rev-vdW-DF2 run on Al(N(CH3)2)I2 adsorbed on Al-terminated θ-CuAl2(001) finished: adsorption-induced change in zero-point energy = 0.03 eV, adsorption-induced work function change at a coverage of one adsorbate per 1.46 nm² = 0.10 eV, highest-frequency harmonic mode of the adsorbate = 3024 cm-1
rev-vdW-DF2 run on AlH(CH3)Br adsorbed on Al/Sc-terminated Al3Sc(111) (remark: some starts fell apart, so it may be short-lived) finished: adsorption-induced change in zero-point energy = 0.01 eV, adsorbate net charge from Bader charge analysis = -0.97 e, adsorption-induced work function change at a coverage of one adsorbate per 1.16 nm² = 0.00 eV, highest-frequency harmonic mode of the adsorbate = 3026 cm-1
rev-vdW-DF2 run on adsorbed Al(CH₃)₃ on Mo(321) (remark: some starts fell apart, so it may be short-lived) finished: adsorption-induced change in zero-point energy = -0.01 eV, adsorbate net charge from Bader charge analysis = -0.22 e, adsorption-induced work function change at a coverage of one adsorbate per 1.11 nm² = -0.31 eV, highest-frequency harmonic mode of the adsorbate = 3000 cm-1
rev-vdW-DF2 run on adsorbed CH₂NH on Ni/Si-terminated NiSi(111) finished: adsorption-induced change in zero-point energy = 0.1 eV, adsorbate net charge from Bader charge analysis = -1.39 e, adsorption-induced work function change at a coverage of one adsorbate per 1.16 nm² = -0.60 eV, highest-frequency harmonic mode of the adsorbate = 3304 cm-1
rev-vdW-DF2 run on HN(CH3)2 adsorbed on Si-terminated ZrSi2(021) (axes c < a < b) finished: adsorption-induced change in zero-point energy = 0.07 eV, adsorbate net charge from Bader charge analysis = -0.06 e, adsorption-induced work function change at a coverage of one adsorbate per 0.92 nm² = -1.33 eV, highest-frequency harmonic mode of the adsorbate = 3115 cm-1
rev-vdW-DF2 run on Ru(hfac)2(CO)2 adsorbed on Ru(0001), hfac: hexafluoroacetylacetonate finished: adsorption-induced change in zero-point energy = -0.14 eV, adsorbate net charge from Bader charge analysis = -1.81 e, adsorption-induced work function change at a coverage of one adsorbate per 1.59 nm² = 0.22 eV, highest-frequency harmonic mode of the adsorbate = 3057 cm-1
rev-vdW-DF2 run on Si(CH3)3(OC(CF3)(CHC(CF3)(O))) adsorbed on Ir(111) finished: adsorption-induced change in zero-point energy = -0.03 eV, adsorbate net charge from Bader charge analysis = -0.67 e, adsorption-induced work function change at a coverage of one adsorbate per 1.61 nm² = -0.53 eV, highest-frequency harmonic mode of the adsorbate = 3069 cm-1
rev-vdW-DF2 run on adsorbed N₂H₄ on ε-TaN(101̄1) (N termination) finished: adsorption-induced change in zero-point energy = 0.09 eV, adsorbate net charge from Bader charge analysis = 0.04 e, adsorption-induced work function change at a coverage of one adsorbate per 1.12 nm² = -1.08 eV, highest-frequency harmonic mode of the adsorbate = 3339 cm-1